DFT results

1. CuZn (space group Pm$\bar{3}$m), under uniaxial tension along [100], all other stress components relaxed: r2SCAN meta-GGA shortest interatomic distance d(Cu–Cu) at the highest stress for pairs that were neighbours before straining 2.87 Å, max. Cu-Cu interatomic distance at max. stress (zero-strain neighbor list) 3.03 Å, shortest interatomic distance d(Zn–Zn) at the highest stress for pairs that were neighbours before straining 2.87 Å, max. Zn-Zn interatomic distance at max. stress (zero-strain neighbor list) 3.03 Å, shortest interatomic distance d(Cu–Zn) at the highest stress for pairs that were neighbours before straining 2.53 Å, length of the longest original Cu–Zn bond at the stress maximum 2.53 Å